Calculated properties

Crystal; Case; Theory; Remark; Quadrupole coupling C_Q of ¹⁷O [MHz]; Field-gradient asymmetry η
amorphous InGaZnO4; "O atom (bonded to 1 In, 1 Ga and 2 Zn; 3.19 Å from the defect) at interstitial H (charge -1; as a hydroxyl; nearest metals Ga at 2.4 Å, Ga at 2.5 Å, Zn at 2.8 Å, Ga at 2.9 Å and Ga at 3.1 Å)"; DFT-r2SCAN; "such values missed their lab check; a learned potential made the glass; metals trap two of the electrons, and in HSE06 such forms are almost never as stable as charge +1"; 2.79; 0.28